Calculated properties

InGeTe3 (P-31m, trigonal) / HISS / average electron effective mass 0.37 m0
Mg2Cd4Se3S2Te (Cm) / DFT (PBEsol) / average electron effective mass 0.11 m0
Mg2GeO4 (P-3m1, trigonal) / DFT-LDA / average electron effective mass 0.38 m0
Cd5SSe4 (I-4m2) / r2SCAN meta-GGA / average electron effective mass 0.10 m0